DFT results

TiN-gated stack of 2.1-nm-thick HfO₂ on 0.5-nm-thick SiO₂ whose oxygen plane lacks 3 of its atoms, whose contact plane lacks 4 and whose second plane hosts 1 C and 1 O | Our DFT code (r²SCAN) | threshold voltage: -0.534 V | log₁₀(J_gate): -0.417 A/cm² | EWF: 3.66 eV
TiC on 1.8 nm HfO2 and 0.7 nm SiO2, cap plane with 1 Si, oxygen plane with 2 N, contact plane with 2 Hf and 2 Sc | Our DFT code (PBE) | threshold voltage: -0.167 V | EWF: 4.04 eV | interfacial separation energy: 8.03 J/m2
HfN on 2.6 nm HfO2 and 0.4 nm SiO2, oxygen plane with 3 N | Our DFT code (r²SCAN) | threshold voltage: -0.734 V | log₁₀(J_gate): -0.670 A/cm² | EWF: 3.47 eV
WC on 1.8 nm HfO2 and 0.5 nm SiO2, cap plane with 2 Y, contact plane with 2 Ta | VASP (PBE) | threshold voltage: 0.523 V | log₁₀(J_gate): -3.82 A/cm² | 2D carrier density in the channel: 3.08 10¹²/cm² | EWF: 4.72 eV